With HSE03, we obtain for a neutral platinum-site vacancy (site 2 of 2) in trigonal Ti2Pt2SSe7 [P3m1] (36 atoms/cell) (remark: doubtful: the average over energy may be far from the value at the Fermi level itself, and can even change the other way) a D(E) averaged from about 0.4 eV below to about 0.4 eV above EF of 0.204 states/eV per atom.
Calculations on the (11-20) surface of CdHg3S2Te2 [R3m] (10.9 Å film) with r2SCAN meta-GGA yield a VBM depth below vacuum of 5.46 eV.
With DFT (PBEsol), we obtain for boron-site carbon in rhombohedral La2Pd6B [R-3m] (on 1 of 4 sublattice sites) a substitutional energy of 2.24 eV.
Calculations on the (100) surface plane of orthorhombic InAlPAs [Pmn21] (8.2 Å thin film) with HSE06@PBE yield a computed band-gap energy of 2.06 eV.
With DFT (PBEsol), we obtain for aluminum-site germanium (next to 6 Al, 1 Co, 1 Cu and 3 Rh) in trigonal RhCoCu2Al6 [P3m1] (on 1 of 18 sublattice sites) a substitutional energy of 0.37 eV.
With r2SCAN+SOC, we obtain for tetragonal Au3Mg2Cu2 [I4mm] a computed band-gap energy of 0.00 eV.
Calculations on the (001) surface plane of cubic CoAl12 [Im-3] (3.7 Å thin film) with optPBE-vdW yield an E_vac − EF of 4.12 eV.
With r2SCAN meta-GGA, we obtain for the (100) surface plane of tetragonal TiPdNiAu [I-4m2] (9.6 Å thin film) a surface energy σ of 2.10 J m⁻².
With r2SCAN+SOC, we obtain for the (100) surface plane of tetragonal Cu3In [I4/mmm] (9.5 Å thin film) (remark: doubtful: it includes the strain energy of another functional's geometry) a surface energy σ of 1.31 J m⁻².
Calculations on orthorhombic Mg2TiGeN4 [Pmn21] with PET-OMat-S+D3(BJ) (machine-learned potential) yield a bulk modulus B of 147 GPa.
With r2SCAN meta-GGA, we obtain for strontium-site lanthanum in rhombohedral SrMgAuAg [R3m] (on 1 of 13 sublattice sites) a lattice constant a of 4.707 Å, a c lattice constant of 15.79 Å, a mean distance between the dopant and its 14 nearest neighbours of 3.497 Å and an atomic volume change ΔΩ/Ω0 of -0.649 %.
With HSE06 hybrid DFT, we obtain for the (110) surface plane of tetragonal LiAlSe2 (lithium aluminum diselenide) [I-42d] (6.2 Å thin film) a conduction band minimum below the vacuum level of 3.25 eV.
With PBEsol+DMFT, we obtain for a (111) film of TaRh3 (about 11 Å thick, with Zn for the outermost Rh) a largest long-lived d-shell local moment in the paramagnetic state of 0.064 μB, a largest instantaneous d-shell magnetic moment of 1.244 μB and a mass enhancement factor of 1.047.
With r2SCAN meta-GGA, we obtain for the (100) surface plane of orthorhombic HfTi2SiO8 [Imm2] (9.6 Å thin film) a computed direct gap Eg,dir of 1.619 eV.
With LC-ωPBE, we obtain for vanadium-site tantalum (site 1 of 2) in rhombohedral HfV2MoO6 [R3] (on 1 of 8 sublattice sites) (remark: doubtful) a computed widest gap in the density of states around EF of 6.184 eV, a computed HOMO-LUMO energy gap ΔEHL of 6.184 eV, a total magnetic moment per cell of 8 μB and a maximum atom-resolved spin moment of 2.574 μB.
Calculations on tin-site cadmium (site 2 of 3) in hexagonal ZrMn6Sn6 [P6/mmm] (on 1 of 18 sublattice sites) with MACE-MPA-0 (machine-learned potential) yield a substitutional energy of 0.74 eV.
Calculations on a neutral Ga-on-Si antisite in Pt2GaSi [P21/m] (32-atom cell, from the pure elements) with DFT (PBEsol) yield a formation energy E_f of 0.33 eV.
Calculations on sulfur-site vanadium in trigonal BaSrS2O8 [P-3m1] (on 1 of 6 sublattice sites) with HSE06 hybrid DFT yield a lattice constant a of 5.488 Å, a c lattice constant of 8.062 Å, a mean distance between the dopant and its 4 nearest neighbours of 1.694 Å and an atomic volume change ΔΩ/Ω0 of 2.456 %.
With r2SCAN meta-GGA, we obtain for aluminum-site cobalt in B20 PtAl (on 1 of 16 sublattice sites) a D(E) averaged from about 0.4 eV below to about 0.4 eV above EF of 0.273 states/eV per atom, a spin polarization near the Fermi level of 4.52 %, a total magnetic moment per cell of 2.401 μB and a maximum atom-resolved spin moment of 2.235 μB.
With r2SCAN meta-GGA, we obtain for hexagonal BaMgCu2 [P63/mmc] a V/N of 24.9 Å³ per atom.
With HSE06 hybrid DFT, we obtain for hexagonal Fe6AlGe [P-6m2] a D(E) averaged from about 0.4 eV below to about 0.4 eV above EF of 0.396 states/eV per atom, a spin polarization near the Fermi level of -37.54 % and a maximum atom-resolved spin moment of 2.927 μB.
Calculations on hexagonal Zr3Ti3CoSe2 [P-62m] with HSEsol yield an elastic stiffness constant C33 of 263.4 GPa, an elastic stiffness constant C44 of 114.3 GPa and a Poisson's ratio (Hill) of 0.252.
With HSE06 hybrid DFT, we obtain for Cr substituting for Al (site 2 of 3) in Al4CO4 [Cmc21] (1 in 24) a lattice constant a of 5.780 Å, a lattice constant b of 8.551 Å, a c lattice constant of 9.101 Å, a mean distance between the dopant and its 4 nearest neighbours of 1.942 Å and an atomic volume change ΔΩ/Ω0 of 0.846 %.
Calculations on hexagonal Y2ScGa3O9 [P63] with MACE-MPA-0 (machine-learned potential) yield a transverse acoustic velocity vT in polycrystalline form of 3.819 km s⁻¹ and an elastic-constant Debye temperature TD of 551.1 K.
With HSE06 hybrid DFT, we obtain for Y2Ag2SeSTe2 [Cm] a computed band-gap energy of 2.36 eV.
Calculations on MoNi2Cu [P4/mmm] with SevenNet-0 (machine-learned potential) (remark: doubtful: it relaxed to a cell whose proportions differ from the given one's by over 8%) yield a V/N of 12.3 Å³ per atom.
Calculations on a (10-10) film of Hf6Sb2As (thickness t ≈ 13 Å (ordered-cell indices)) with DFT (PBEsol) yield a D(E) averaged from about 0.2 eV below to about 0.2 eV above EF of 0.668 states/eV per atom.
Calculations on tetragonal FeRh2Co [I-4m2] with HSE06 hybrid DFT (remark: doubtful: it includes the strain energy of another functional's geometry) yield an E_form of -0.20 eV per atom.
With BEEF-vdW, we obtain for the (11-20) surface of Sr2SbBr [R-3m] (11.9 Å film) a VBM depth below vacuum of 3.88 eV.
With r2SCAN+rVV10, we obtain for orthorhombic Ru4Ni [Immm] an E_form of 0.12 eV per atom.
With r2SCAN+rVV10, we obtain for cubic NaMoTl2F6 [Fm-3m] a maximum atom-resolved spin moment of 1.963 μB.
Calculations on indium-site magnesium (3-fold site) in monoclinic Ba2AgIn2 [C2/m] (on 1 of 12 sublattice sites) with DFT (PBEsol) yield a substitutional energy of 0.72 eV.